Computed values

Calculations on the intermediate in the aqueous oxidation of the Ge-Si bond of Ge(OH)2-Si on an edge of a ten-atom cage cut from silicon and capped with H, as on a (100) face, with Si elsewhere (a cluster model of SiGe) by peracetic acid (3 further explicit waters, etchant at 1 mol/L, multistep oxidation; at this point: with the bond whole) with B3LYP-D4/C-PCM yield a Ge-Si distance (bond to the leaving group) of 2.436 Å.
With B3LYP-D4/C-PCM, we obtain for the second intermediate in the aqueous cleavage of the Ge-Si bond of Ge(OH)2-Si on an edge of a ten-atom cage cut from silicon and capped with H, as on a (100) face, with Si elsewhere (a cluster model of SiGe) by HF (3 further explicit waters, etchant at 1 mol/L, associative path; at this point: with the bond broken and a new group on the center) a Ge-Si distance (bond to the leaving group) of 4.166 Å, a Ge-F distance (new bond) of 1.796 Å and an angle between the new bond and the bond to the leaving group of 96 degrees.
Calculations on the Ge-Si bond oxidation intermediate of GeH2(SiH3)-SiH3 (cluster model of SiGe) with H2O2 in aqueous solution (1 further explicit water, etchant at 1 mol/L, multistep oxidation; at this point: with the bond whole) with B3LYP-D4/C-PCM yield a Ge-Si distance (bond to the leaving group) of 2.405 Å.
With B3LYP-D4/C-PCM, we obtain for intermediate 2 of the F⁻-induced Ge-Si bond cleavage of Ge(SiH3)(OH)F-SiH3, a cluster model of SiGe, in water (3 further explicit waters, etchant at 1 mol/L, associative path; at this point: with the bond broken and a new group on the center) a Ge-Si distance (bond to the leaving group) of 4.438 Å.
Calculations on the first transition state in the aqueous oxidation of the Ge-Si bond of GeH(OH)2-SiH3 (a cluster model of SiGe) by H2O2 with NH3 (3 further explicit waters, etchant at 1 mol/L, its parts already together, multistep oxidation; at this point: Si-O forms and H transfer) with B3LYP-D4/C-PCM yield a Ge-Si distance (bond to the leaving group) of 2.389 Å and a magnitude of the imaginary frequency of 610 cm-1.
With B3LYP-D4/C-PCM, we obtain for the second transition state of water attack on the SiGe model cluster Ge(OH)F2-SiH3 in aqueous solution (Ge–Si cleavage pathway) (3 further explicit waters, in pure water, associative path; at this point: Ge-Si breaks and H transfer) a Ge-Si distance (bond to the leaving group) of 2.663 Å and a magnitude of the imaginary frequency of 1180 cm-1.
Calculations on the second intermediate along the aqueous H2O2 oxidation pathway of the Ge-Si bond in Ge(SiH3)(OH)2-SiH3, a model cluster for SiGe (no further explicit waters, etchant at 1 mol/L, multistep oxidation; at this point: with the bond whole) with B3LYP-D4/C-PCM yield a Ge-Si distance (bond to the leaving group) of 2.445 Å.
Calculations on the third transition state in the aqueous cleavage of the Ge-Si bond of GeH3-SiH3 (a cluster model of SiGe) by F⁻ with NH4⁺ (3 further explicit waters, etchant at 1 mol/L, its parts already together, direct path with no adduct; at this point: H transfer) with B3LYP-D4/C-PCM yield a Ge-Si distance (bond to the leaving group) of 4.416 Å and a magnitude of the imaginary frequency of 916 cm-1.